compound, space group, theory, result
Ni₃Pd₅ intermetallic, Cmmm, r2SCAN, formation enthalpy 0.03 eV atom⁻¹
Ba5 Cl1 O12 V3, P6₃/m, r2SCAN, Cl quadrupolar coupling constant CQ (absolute value) 4.74 MHz; highest Cl NQR frequency 2.37 MHz
VAuGa intermetallic, P4/nmm, r2SCAN, ρλ along the worst axis 86.3 ×10⁻¹⁶ Ω m²
barium mercury zinc fluoride BaHgZnF₆, P312, r2SCAN shifted to the HSE06 gap, n(E ⊥ c) at 589 nm 1.54; refractive index nc at 589 nm 1.52
perovskite KCoF₃, -, r2SCAN+U, total magnetic moment per atom 0.00 Bohr magnetons per atom
Mg₃InBi intermetallic, Cmcm, r2SCAN+rVV10, imaginary dielectric function ε2 (interband only) at 0.5 eV 63; imaginary dielectric function ε2 (interband only) at 0.75 eV 66; imaginary dielectric function ε2 (interband only) at 1 eV 54; imaginary dielectric function ε2 (interband only) at 1.25 eV 52; imaginary dielectric function ε2 (interband only) at 1.5 eV 43; imaginary dielectric function ε2 (interband only) at 2 eV 26
LaCo₂Al₉ intermetallic, I4₁/amd, r2SCAN, ε1 at 633 nm -0.91; imaginary relative permittivity (2nk) at 633 nm 29
Na2Mg2P3O9N, P213, r2SCAN, electron density-of-states effective mass 0.50 mₑ; conduction-band effective DOS at 300 K 8.7e+18 cm^-3; splitting between the lowest and second-lowest conduction bands 1.69 eV; mh* 20 mₑ; hole density-of-states effective mass 19 mₑ; 300 K effective density of valence-band states NV 2.2e+21 cm^-3
gadolinium rhenium carbide Gd₂ReC₂, Pnma, r2SCAN, total magnetic moment per atom 0.00 Bohr magnetons per atom
barium antimonide Ba₅Sb, C2/m, r2SCAN, volume 57.8 Å3/atom
alpha-Ca(BH₄)₂, Fddd, r2SCAN, b-axis electron effective mass 0.49 mₑ; electron m* (∥ a) 0.61 mₑ; c-axis electron effective mass 1.2 mₑ
strontium uranium plutonium oxide Sr₂UPuO₆, P2₁/c, r2SCAN+U, Pu 5f orbital occupancy per atom 5.3; Pu 5f-band center vs. VBM (occupied states) -0.60 eV; O 2p orbital occupancy per atom 4.9; O 2p-band center vs. VBM (occupied states) -4.03 eV
hafnium zirconium bismuth phosphide HfZrBiP, P6₃mc, r2SCAN, lightness (L*) 74; colour parameter a* 0.00; b* 2; chroma C* 2
calcium gold germanide CaAu₂Ge, Pnma, r2SCAN, imaginary dielectric function ε2 (interband only) at 0.5 eV 84; imaginary dielectric function ε2 (interband only) at 0.75 eV 52; imaginary dielectric function ε2 (interband only) at 1 eV 34; imaginary dielectric function ε2 (interband only) at 1.25 eV 19; imaginary dielectric function ε2 (interband only) at 1.5 eV 14; imaginary dielectric function ε2 (interband only) at 2 eV 11
Sr₂Cu₂Ga intermetallic, Immm, r2SCAN, density of states at the Fermi level 0.59 per eV per atom
rubidium thorium oxide Rb₄ThO₄, C2/m, r2SCAN, convex hull distance ΔE_hull 15 meV/atom; atomization energy per atom 4.42 eV atom⁻¹; mass per unit volume 5.12 g/cm³; ΔHf (incl. SOC) -2.170 eV atom⁻¹